Computed values

Task: estimate the MS0 result for monoclinic Ti2TaWC4 (space group #10) (remark: doubtful: it includes the strain energy of another functional's geometry).
Answer: ΔH_f -0.55 eV per atom

Q: What does BEEF-vdW give for tetragonal Sc2TiPtN (space group #123) (remark: doubtful: it includes the strain energy of another functional's geometry)?
A: The ΔH_f is -1.18 eV per atom.

Q: What does rev-vdW-DF2 give for CaCuSi3 (space group I4mm)?
A: The ΔH_f is -0.28 eV per atom.

Q: What does WC give for monoclinic Ti4Ga3Si5 (space group #8) (remark: doubtful: it includes the strain energy of another functional's geometry)?
A: The ΔH_f is -0.55 eV per atom.

Task: estimate the mBEEF result for trigonal BaIrSiO6 (space group #149).
Answer: ΔH_f -2.05 eV per atom

Q: What does LDA give for cubic Ge3As4 (space group #227)?
A: The ΔH_f is 0.23 eV per atom.

Q: What does WC give for hexagonal LiBeSb (space group #186)?
A: The ΔH_f is -0.29 eV per atom.

Task: estimate the r2SCAN+SOC result for monoclinic MgZn3Se2Te2 (space group #6) (remark: doubtful: it includes the strain energy of another functional's geometry).
Answer: ΔH_f -0.82 eV per atom